DFT results

| Formula | Space group | Case | expt. | Functional | Remark | Result |
|---|---|---|---|---|---|---|
| Be3HgS2Te2 | R3m | - | - | PBE | without LO-TO splitting | highest optical phonon frequency at Γ 587 cm-1 |
| Hf3TiN4 | Pm-3m | - | - | PBEsol | - | D_calc 12.05 g/cm3; mean NN distance 2.225 Å; a 4.450 Å; mean distance d_avg of the 6 nearest atoms from the Ti site 2.225 Å |
| Ag | Fm3̄m, No. 225 | - | - | PBE+SOC | doubtful | average DOS within approximately ±0.2 eV of the Fermi level 0.276 states/eV per atom |
| PbSeO₃ | P2₁/m, No. 11 | +1% uniaxial strain along [100], other dimensions held | - | rev-vdW-DF2 | - | orientationally averaged effective hole mass (harmonic average) 2.012 m₀; strain energy 0.243 meV atom⁻¹; uniaxial stress (tension positive) 0.846 GPa |
| La₂Co₃ | Cmce, No. 64 | +2% biaxial strain in the (001) plane | - | PBE | - | magnetic moment per atom 0.37 μ_B/atom |
| AgNO₃ | R3̄c, No. 167 | - | a = 5.203, c = 17.045 Å (calcite type (NaNO3 structure), hexagonal cell, 437 K); AgNO3 (Pbca): density = 4.4 g/cm³ (298 K) | r2SCAN | - | D_calc 4.340 g/cm3; mean NN distance 1.499 Å; a 5.155 Å; mean distance d_avg of the 6 nearest atoms from the Ag site 2.435 Å |
| Heusler TiCo₂Sn | - | - | - | r2SCAN | - | bulk modulus K 172 GPa |
| MgSnPAs | R3m, No. 160 | - | - | PBEsol | - | D_calc 3.943 g/cm3; mean NN distance 2.542 Å; a 4.210 Å; c 20.49 Å; mean distance d_avg of the 4 nearest atoms from the Sn site 2.614 Å |
| 2H-NbS₂ | P6₃/mmc, No. 194 | - | - | rev-vdW-DF2 | - | average DOS within approximately ±0.2 eV of the Fermi level 0.924 states/eV per atom |
| TiNbSi₄ | P2₁/m, No. 11 | - | - | PBEsol | - | formation energy from the elements -0.58 eV per atom |
| Pb4S3Se | R-3m | -1% biaxial strain in the (0001) plane | - | PBE0 | - | computed energy band gap 1.08 eV |
| Mg₂ZnO₃ | C2/m, No. 12 | -2% biaxial strain in the (001) plane | - | PBEsol | - | maximum first-shell Mg–neighbour separation r_max 2.127 Å; lattice strain perpendicular to the (001) planes 1.483 % |
| Pt₃Ge | Fm3̄m, No. 225 | at 15 GPa | - | WC | - | average DOS within approximately ±0.2 eV of the Fermi level 0.551 states/eV per atom; mean magnitude of the group velocity on the Fermi surface 6.582 10⁵ m/s |
| ZrSiC₂ | R3m, No. 160 | +1.2% biaxial strain in the (0001) plane | - | PBEsol | - | lattice strain perpendicular to the (0001) planes -0.646 % |
| B₂NP | R3m, No. 160 | - | - | HSE03 | - | computed Eg^dir 2.167 eV |
| HfZrSe₄ | P4̄m2, No. 115 | - | - | RPBE+SOC | - | computed energy band gap 0.29 eV |
| RbLi3O2 | P-3m1 | - | - | r2SCAN+D3(BJ) | doubtful: it includes the strain energy of another functional's geometry | formation energy from the elements -1.48 eV per atom |
| L12 AuCu3 | Pm-3m | - | C11 = 187 GPa (L1_2, single crystal, 298 K), C12 = 138.3 GPa (fcc, single crystal, ordered), C44 = 66.3 GPa (single crystal); AuCu3 (fcc, Fm-3m): Young's modulus = 114.74 GPa (polycrystal) | PBEsol | - | average DOS within approximately ±0.2 eV of the Fermi level 0.255 states/eV per atom; shear modulus (VRH average) 56.11 GPa; isotropic Young's modulus in the Voigt–Reuss–Hill (VRH) scheme 151.7 GPa; elastic stiffness constant C11 214.7 GPa; elastic stiffness constant C12 149.0 GPa; elastic stiffness constant C44 80.36 GPa |
| Fe₂PtCo | Pmmm, No. 47 | - | - | revPBE | - | magnetic moment per atom 1.82 μ_B/atom |
| NbWO4 | I-4m2 | - | - | PBE | - | average DOS within approximately ±0.2 eV of the Fermi level 0.247 states/eV per atom |
| PtPdSi2 | P21/m | - | - | PBEsol | - | formation energy from the elements -0.70 eV per atom |
| Al₃In | I4/mmm, No. 139 | +2% biaxial strain in the (001) plane | - | PET-OMat-S (machine-learned potential) | without LO-TO splitting | highest optical phonon frequency at Γ 236 cm-1 |
| BeSiN₂ | P6̄m2, No. 187 | - | BeSiN2 (wurtzite, P63mc): density = 3.24 g/cm³ (X-ray density) | PBE | - | a 2.928 Å; c 5.210 Å; D_calc 2.795 g/cm3; mean NN distance 1.690 Å; shortest Be nearest-neighbor distance 1.690 Å |
| NbSiP | P4/nmm | - | - | PET-OMat-S (machine-learned potential) | - | bulk modulus K 173 GPa |
| Cs₂RbI₃ | I4/mmm, No. 139 | +3% uniaxial strain along [001], other dimensions held | - | PBEsol | without LO-TO splitting | highest optical phonon frequency at Γ 70 cm-1 |
| SnBiSbS₄ | I4̄m2, No. 119 | - | - | PBE | - | formation energy from the elements -0.24 eV per atom |
| YNiBi | F-43m | on the lattice of YPtBi | - | PBEsol | - | Poisson's ratio (Voigt–Reuss–Hill average) 0.222; longitudinal acoustic velocity (polycrystalline average) 3.490 km/s; polycrystalline transverse sound velocity 2.087 km/s; elastic-constant Debye temperature TD 236.8 K |
| In₃NPAs | Cm, No. 8 | -0.8% uniaxial strain along [001] | - | PET-OMAD-S (machine-learned potential) | - | volume 22.4 A^3/atom |
| Eu₃O₂S | P3̄m1, No. 164 | - | - | PBEsol | - | volume 17.7 A^3/atom |
| Nb₂CGa MAX phase | P6₃/mmc, No. 194 | - | - | r2SCAN | - | volume 14.5 A^3/atom |
| La₂Ag₄TlCd | P4/mmm, No. 123 | - | - | PBE | - | computed energy band gap 0.00 eV |
| AuFeTe₂ | P3̄m1, No. 164 | - | - | PET-OMat-S (machine-learned potential) | - | bulk modulus K 62 GPa |